1. hydroxylated α-Al2O3(0001), with 15.3 bridging OH per nm², Al atom (bonded to 3 H and N, and to O of the surface) of intact adsorbed AlH3(NEtMe2), coverage 0.73 per nm²: PBEsol ΔSCF on r2SCAN+rVV10 geometries (remark: its lab check passed, but had no case like this; its calibration, in a metal, may not carry over) core-level Al 2p3/2 binding energy (from the vacuum level of the adsorbate-free surface, calibrated to one measured line) 77.26 eV